Computed values

Q: What does r2SCAN, under hydrostatic pressure give for Ba₂EuMoO₆ [Fm3̄m]?
A: The bulk modulus B under hydrostatic conditions is 128 GPa.

Q: What does r²SCAN give for Pt₈Si₃ [Cmmm]?
A: The crystallographic density D_x is 16.12 g/cc, the energy relative to competing phases is -24 meV/atom, the crystal binding energy relative to isolated atoms is 6.06 eV atom⁻¹ and the electronic DOS g(E_F) is 0.31 per eV per atom.

Task: estimate the r²SCAN result for CrPd₇Si [P4/nmm].
Answer: E_form -0.27 eV atom⁻¹

Task: estimate the r²SCAN result for Cs12Cu11O12 [C2].
Answer: crystallographic density D_x 4.56 g/cc, energy relative to competing phases 26 meV/atom and crystal binding energy relative to isolated atoms 3.49 eV atom⁻¹